## AcAg2BS4 (I222)
hybrid DFT (HSE06) results
remark: doubtful
theoretical smallest valence-to-conduction band gap at the same k-point: 1.533 eV

## intermetallic Pd2AgZn (Fm-3m), at 8 gigapascals
DFT (r2SCAN) results
lowest q = 0 optical phonon frequency ν_opt (minus sign if imaginary): 158.9 cm⁻¹

## intermetallic MgHfZn (P4/nmm)
DFT-PBEsol results
electronic density of states near the Fermi level (within about 0.2 eV): 0.614 states/eV per atom
GH: 39.30 GPa
E_VRH: 99.60 GPa
elastic stiffness constant C11: 113.4 GPa
elastic stiffness constant C12: 35.96 GPa
elastic stiffness constant C13: 63.60 GPa

## CH4 (I-43m), at 2 gigapascals
vdW-DF3-opt2 results
theoretical electronic band gap: 7.97 eV

## intermetallic CaLaAu2 (Fm-3m)
HSE12s+SOC results
electronic density of states near the Fermi level (within about 0.2 eV): 0.628 states/eV per atom
⟨vF⟩: 5.063 10⁵ m/s

## InB2P2Sb (P3m1)
hybrid DFT (HSE06) results
remark: doubtful
theoretical electronic band gap: 0.22 eV

## Cs3TaS2Se2 (Fmm2), (001) plane strained biaxially by +2%, remaining dimensions unchanged
DFT-PBEsol results
remark: without LO-TO splitting
highest phonon wavenumber at q = 0 (without LO–TO splitting): 426 cm⁻¹

## ordered Sn0.25Si0.25Ge0.5 (P3m1), +3% strain applied along the [1-100] axis
PET-OMat-S (machine-learned potential) results
remark: without LO-TO splitting
highest phonon wavenumber at q = 0 (without LO–TO splitting): 368 cm⁻¹

## In2GaAlO6 (indium gallium aluminum oxide) (P-6m2), +0.8% biaxial strain parallel to (0001)
DFT (r2SCAN) results
out-of-plane strain normal to (0001): -0.732 %

## intermetallic AuPt2Zn (P4/mmm)
DFT-PBEsol results
bulk modulus K: 214 GPa

## KVBrCl5 (Imm2)
DFT (LDA) results
remark: doubtful: the gap is so narrow that the bands may be inverted
electron band mass: 1.27 mₑ

## Ag2Ga2S3Te (C2), -1.5% biaxial strain parallel to (001)
DFT-PBEsol results
lowest q = 0 optical phonon frequency ν_opt (minus sign if imaginary): 12.98 cm⁻¹